Simulation summary

compound	space group	system	theory	result
cubic BeAl3	#221	spin-orbit: if heavy	DFT-r2SCAN	α²F-weighted log-average phonon energy from r2SCAN, including any correction for SOC 29.3 meV; clean-limit London penetration depth (r2SCAN, with any spin-orbit correction) 21 nm; r2SCAN superconducting coherence length in the clean limit, including any spin-orbit correction 251 nm; relative spread of the superconducting gap over the Fermi surface (r2SCAN, with any SOC correction) 29 %; r2SCAN λ⟨ω²⟩ with spin-orbit correction where applied 644 meV²
cubic Ca3CdO	#221	spin-orbit: if heavy	DFT-r2SCAN	α²F-weighted log-average phonon energy from r2SCAN, including any correction for SOC 12.2 meV; r2SCAN λ⟨ω²⟩ with spin-orbit correction where applied 76 meV²
trigonal barium disilicide	-	spin-orbit: if heavy	DFT-r2SCAN	α²F-weighted log-average phonon energy from r2SCAN, including any correction for SOC 21.3 meV; clean-limit London penetration depth (r2SCAN, with any spin-orbit correction) 66 nm; r2SCAN superconducting coherence length in the clean limit, including any spin-orbit correction 6228 nm; r2SCAN λ⟨ω²⟩ with spin-orbit correction where applied 253 meV²
hexagonal Cs3Ag	#193	spin-orbit: if heavy	DFT-r2SCAN	α²F-weighted log-average phonon energy from r2SCAN, including any correction for SOC 2.1 meV; product λ⟨ω²⟩ of EPC constant and mean square phonon frequency 2 meV²
hexagonal Ti6Ru6AsP5	#189	spin-orbit: if heavy	DFT-r2SCAN	α²F-weighted log-average phonon energy from r2SCAN, including any correction for SOC 15.9 meV; clean-limit London penetration depth (r2SCAN, with any spin-orbit correction) 150 nm; r2SCAN superconducting coherence length in the clean limit, including any spin-orbit correction 2 nm; relative spread of the superconducting gap over the Fermi surface (r2SCAN, with any SOC correction) 23 %; r2SCAN λ⟨ω²⟩ with spin-orbit correction where applied 839 meV²
monoclinic Sc3TiN3	#8	spin-orbit: if heavy	DFT-r2SCAN	α²F-weighted log-average phonon energy from r2SCAN, including any correction for SOC 36.3 meV; clean-limit London penetration depth (r2SCAN, with any spin-orbit correction) 79 nm; r2SCAN superconducting coherence length in the clean limit, including any spin-orbit correction 317 nm; relative spread of the superconducting gap over the Fermi surface (r2SCAN, with any SOC correction) 142 %; r2SCAN λ⟨ω²⟩ with spin-orbit correction where applied 736 meV²
LaRuRh2Si2	Imma	spin-orbit: if heavy	DFT-r2SCAN	α²F-weighted log-average phonon energy from r2SCAN, including any correction for SOC 14.1 meV; clean-limit London penetration depth (r2SCAN, with any spin-orbit correction) 74 nm; r2SCAN superconducting coherence length in the clean limit, including any spin-orbit correction 1056 nm; r2SCAN λ⟨ω²⟩ with spin-orbit correction where applied 199 meV²
tetragonal ZrNb2C3	#139	spin-orbit: if heavy	DFT-r2SCAN	α²F-weighted log-average phonon energy from r2SCAN, including any correction for SOC 23.2 meV; λ_L (clean limit) 44 nm; r2SCAN superconducting coherence length in the clean limit, including any spin-orbit correction 33 nm; relative spread of the superconducting gap over the Fermi surface (r2SCAN, with any SOC correction) 54 %; r2SCAN λ⟨ω²⟩ with spin-orbit correction where applied 1314 meV²
tetragonal ScZrNb4Cu3	#129	spin-orbit: if heavy	DFT-r2SCAN	α²F-weighted log-average phonon energy from r2SCAN, including any correction for SOC 12.8 meV; clean-limit London penetration depth (r2SCAN, with any spin-orbit correction) 63 nm; r2SCAN superconducting coherence length in the clean limit, including any spin-orbit correction 17 nm; relative spread of the superconducting gap over the Fermi surface (r2SCAN, with any SOC correction) 82 %; r2SCAN λ⟨ω²⟩ with spin-orbit correction where applied 315 meV²
B2 LaMg	#221	spin-orbit: if heavy	DFT-r2SCAN	α²F-weighted log-average phonon energy from r2SCAN, including any correction for SOC 9.4 meV; clean-limit London penetration depth (r2SCAN, with any spin-orbit correction) 70 nm; r2SCAN superconducting coherence length in the clean limit, including any spin-orbit correction 184 nm; relative spread of the superconducting gap over the Fermi surface (r2SCAN, with any SOC correction) 38 %; r2SCAN λ⟨ω²⟩ with spin-orbit correction where applied 105 meV²; J_d (clean limit) 11 MA/cm²
rhombohedral Mg3B4O	#166	spin-orbit: if heavy	DFT-r2SCAN	α²F-weighted log-average phonon energy from r2SCAN, including any correction for SOC 59.2 meV; clean-limit London penetration depth (r2SCAN, with any spin-orbit correction) 54 nm; r2SCAN superconducting coherence length in the clean limit, including any spin-orbit correction 37 nm; relative spread of the superconducting gap over the Fermi surface (r2SCAN, with any SOC correction) 161 %; r2SCAN λ⟨ω²⟩ with spin-orbit correction where applied 2851 meV²
cubic Nb5Mo3	#229	spin-orbit: if heavy	DFT-r2SCAN	α²F-weighted log-average phonon energy from r2SCAN, including any correction for SOC 18.3 meV; clean-limit London penetration depth (r2SCAN, with any spin-orbit correction) 29 nm; r2SCAN superconducting coherence length in the clean limit, including any spin-orbit correction 758 nm; relative spread of the superconducting gap over the Fermi surface (r2SCAN, with any SOC correction) 35 %; r2SCAN λ⟨ω²⟩ with spin-orbit correction where applied 206 meV²
trigonal Mg4B4O	#164	spin-orbit: if heavy	DFT-r2SCAN	α²F-weighted log-average phonon energy from r2SCAN, including any correction for SOC 52.9 meV; clean-limit London penetration depth (r2SCAN, with any spin-orbit correction) 54 nm; r2SCAN superconducting coherence length in the clean limit, including any spin-orbit correction 58 nm; relative spread of the superconducting gap over the Fermi surface (r2SCAN, with any SOC correction) 264 %; r2SCAN λ⟨ω²⟩ with spin-orbit correction where applied 2396 meV²
hexagonal Ti7Al	#187	spin-orbit: if heavy	DFT-r2SCAN	α²F-weighted log-average phonon energy from r2SCAN, including any correction for SOC 20.6 meV; clean-limit London penetration depth (r2SCAN, with any spin-orbit correction) 103 nm; r2SCAN superconducting coherence length in the clean limit, including any spin-orbit correction 74 nm; relative spread of the superconducting gap over the Fermi surface (r2SCAN, with any SOC correction) 41 %; r2SCAN λ⟨ω²⟩ with spin-orbit correction where applied 294 meV²
B1 indium phosphide	-	spin-orbit: if heavy	DFT-r2SCAN	α²F-weighted log-average phonon energy from r2SCAN, including any correction for SOC 14.0 meV; clean-limit London penetration depth (r2SCAN, with any spin-orbit correction) 46 nm; r2SCAN superconducting coherence length in the clean limit, including any spin-orbit correction 37 nm; relative spread of the superconducting gap over the Fermi surface (r2SCAN, with any SOC correction) 65 %; r2SCAN λ⟨ω²⟩ with spin-orbit correction where applied 314 meV²; J_d (clean limit) 128 MA/cm²
BaNb3O6	P-62m	spin-orbit: if heavy	DFT-r2SCAN	α²F-weighted log-average phonon energy from r2SCAN, including any correction for SOC 30.3 meV; r2SCAN λ⟨ω²⟩ with spin-orbit correction where applied 375 meV²
cubic MoGe	#198	spin-orbit: if heavy	DFT-r2SCAN	α²F-weighted log-average phonon energy from r2SCAN, including any correction for SOC 13.1 meV; λ_L (clean limit) 75 nm; r2SCAN superconducting coherence length in the clean limit, including any spin-orbit correction 23 nm; relative spread of the superconducting gap over the Fermi surface (r2SCAN, with any SOC correction) 15 %; r2SCAN λ⟨ω²⟩ with spin-orbit correction where applied 272 meV²
trigonal LiMg6B2	#156	spin-orbit: if heavy	DFT-r2SCAN	α²F-weighted log-average phonon energy from r2SCAN, including any correction for SOC 34.0 meV; r2SCAN λ⟨ω²⟩ with spin-orbit correction where applied 687 meV²